Computed values

HSE06 gives the F_Te defect in BiGaTe [Cm, #8] (at (0.25, 0, 0.68), Wyckoff 2a) a transition level above valence band (+1/-1) of 0.85 eV and a transition level below conduction band (+1/-1) of 0.64 eV.
r2SCAN with HSE06 band edges gives the Se_As defect in zinc-blende aluminum arsenide (under the most favorable growth conditions for the defect) (remark: further charges may be stable) a formation energy with Fermi level at valence band top (charge +1) of -0.96 eV, a formation energy with Fermi level at valence band top (charge 0) of 1.09 eV and a formation energy with Fermi level at valence band top (charge -1) of 3.66 eV.
DD-RSH-CAM predicts that interstitial H in X2-Y2SiO5 [C2/c] has a transition level above valence band (+1/-1) of 5.57 eV and a transition level below conduction band (+1/-1) of 2.67 eV.
r2SCAN predicts that La2Y3Pd2(20-1) surface [C2/m, #12] (La-terminated, with Y beneath) has a tensile surface stress averaged over directions of 0.1 N/m.
r2SCAN+U predicts that a neutral O vacancy in NaFeO2 [P41212] (O-rich) has a change of net moment of 0.0 μB.
HSE06 gives cubic distrontium silicide(331) surface [Fm-3m, #225] (Sr-terminated, with Si beneath, from the bulk band edges) an electron affinity of 2.35 eV.
r2SCAN+rVV10 gives Mn2AsTe2 [R-3m] a layer thickness between outermost nuclei of 6.28 Å, a layer strain when freed of -2.0 %, a layer spacing in the crystal of 9.15 Å and a shortest contact between layers of 3.78 Å.
r2SCAN+rVV10 gives 2H-molybdenum diselenide [P6_3/mmc, #194] a volume of 20.6 Å³ per atom.
r2SCAN with HSE06 band edges gives the Al_Zn defect in ilmenite-type zinc metagermanate (under the most favorable growth conditions for the defect) a formation energy with Fermi level in mid gap of -0.43 eV.
HSE06 predicts that the (11-1) surface of Zn2Ge2AsP3 [C2] (ending in ZnGeP2 over ZnGeAsP, from the bulk band edges) has an electron affinity of 3.71 eV.
r2SCAN with HSE06 band edges gives the Li_i defect in lithium hexafluorotantalate [R-3, #148] (remark: further charges may be stable) a transition level above valence band (+1/0) of 7.55 eV and a transition level below conduction band (+1/0) of 1.07 eV.
r2SCAN+rVV10 predicts that silver selenide [P4/nmm, #129] has a nearest neighbours (Ag–Se) of 2.56 Å.
r2SCAN+rVV10 gives the (001) surface of C2H4LiO5P [P21/c] (ending in H over H (out of HO), O (out of HO), H, C, half a plane of O, P, half a plane of O, C, H (out of HO), O (out of HO), LiO and H) a surface energy of 0.52 J/m².
r2SCAN+rVV10 gives a random solid solution of CdSe1−xSx (x = 0.514) [F-43m, #216] a formation energy of -0.75 eV per atom.
r2SCAN+rVV10 predicts that the (101) surface of potassium μ-oxo-bis(pentachlororuthenate(IV)) [I4/mmm, #139] (terminated by half a plane of K, with 2 Cl beneath) has an outer atoms move out from slab middle (K) of -0.13 Å.
r2SCAN gives nickel monophosphide(110) surface [Cmc2_1, #36] (Ni-terminated, with P beneath) a work function of 4.83 eV.